DFT results

[ωB97X-D3(BJ)] gas-phase conversion of Al(CH3)2Cl to Al(CH3)(PH2)Cl via protonolysis by PH3 with release of CH4: Al-P distance (new bond, first product) = 2.30 Å, Mayer bond order of the first product's new aluminum–phosphorus bond = 1.10, Al Hirshfeld charge (first product) = 0.50 e, d(H–C) of the new bond in the second product = 1.10 Å, Mayer bond order (MBO) of the newly formed H–C bond in the second product = 1.00
[r2SCAN] a-InGaZnO (In:Ga:Zn = 1:2:1), In atom (bonded to 5 O at 2.01 to 2.27 Å), defect-free, quenched sample 6 (remark: such values missed their lab check, which had only other elements; a learned potential made the glass): C_Q (e²qQ/h) of ¹¹⁵In = -153 MHz, EFG asymmetry parameter η = 0.15